crystal	symmetry	system	theory	calculated band gap [eV]
Ca2CdAsSb	Cmc21	(100) surface, 8.8 Å film	HSEsol	1.07
ZrMnGe₂ (100) surface	P4/nmm	film thickness 11.2 Å	HISS	0.00